{"formula": "θ-aluminum oxide", "sg": "C2/m, #12", "case": "Si atom occupying an Al lattice site, charge 0, spin 1/2, on the Al site with 4 O at a mean 1.77 Å, about C1 symmetry, nucleus: O with 1 Si at 1.75 Å and 3 Al at 1.99 to 2.07 Å, 1.75 Å from the atom with the most spin", "xc": "HSE06", "remark": "this charge is never the stable one", "principal component of A(¹⁷O) with the smallest absolute value [MHz]": -105, "¹⁷O A-tensor eigenvalue of intermediate magnitude [MHz]": -106, "largest-magnitude principal value of the ¹⁷O hyperfine tensor [MHz]": -135, "core spin-polarisation contribution to A_iso(¹⁷O) [MHz]": 5.69}
{"formula": "monoclinic ZrO2", "sg": "P21/c", "case": "Si on Zr's site next to Ta on Zr's site, charge 0, spin 1/2, about C1 symmetry, nucleus: O with 1 Si at 1.67 Å and 2 Zr at 2.12 to 2.20 Å, 1.67 Å from the atom with the most spin", "xc": "HSE06", "remark": "this charge is never the stable one", "principal component of A(¹⁷O) with the smallest absolute value [MHz]": -38.3, "¹⁷O A-tensor eigenvalue of intermediate magnitude [MHz]": -39.2, "largest-magnitude principal value of the ¹⁷O hyperfine tensor [MHz]": -66.3, "core spin-polarisation contribution to A_iso(¹⁷O) [MHz]": 6.60}
{"formula": "monoclinic hafnia", "sg": "P2_1/c, #14", "case": "N atom occupying an O lattice site complexed with a Ca atom occupying a Hf lattice site, charge -2, spin 1/2, on the O site with 4 Hf at a mean 2.20 Å, about C1 symmetry, nucleus: O with 2 Hf at 1.96 to 2.04 Å and 1 Ca at 2.21 Å, 2.69 Å from the atom with the most spin", "xc": "HSE06", "principal component of A(¹⁷O) with the smallest absolute value [MHz]": -5.76, "¹⁷O A-tensor eigenvalue of intermediate magnitude [MHz]": -5.93, "largest-magnitude principal value of the ¹⁷O hyperfine tensor [MHz]": -19.5, "core spin-polarisation contribution to A_iso(¹⁷O) [MHz]": 3.43}
{"formula": "HZO", "sg": "Pc, #7", "case": "Ga atom occupying a Hf lattice site complexed with a F atom occupying an O lattice site, polar orthorhombic phase, Hf and Zr in alternate (001) planes, charge -1, spin 1/2, on the O site with 2 Hf and 1 Zr at a mean 2.11 Å, about C1 symmetry, nucleus: O with 1 Ga at 1.97 Å, 1 Hf at 2.09 Å and 1 Zr at 2.10 Å, 1.97 Å from the atom with the most spin", "xc": "HSE06", "remark": "this charge is never the stable one", "principal component of A(¹⁷O) with the smallest absolute value [MHz]": -102, "¹⁷O A-tensor eigenvalue of intermediate magnitude [MHz]": -102, "largest-magnitude principal value of the ¹⁷O hyperfine tensor [MHz]": -137, "core spin-polarisation contribution to A_iso(¹⁷O) [MHz]": 8.21}